Calculated properties

At the r2SCAN on HSE06 geometries level, a N self-interstitial complexed with an Al-for-Ga substitution in wurtzite gallium(III) nitride in #186 (charge +2, spin 1/2, about C1 symmetry, nucleus: Ga with 4 N at 1.92 to 1.97 Å, 5.36 Å from the atom with the most spin) (remark: the isotropic part lacks core polarization; in a test radical the isotropic part was over 25% off the all-electron value) shows an isotropic hf interaction constant a of ⁶⁹Ga of 9.51 MHz and an axial hyperfine coupling constant b of ⁶⁹Ga (with A∥ = a + 2b) of 0.95 MHz.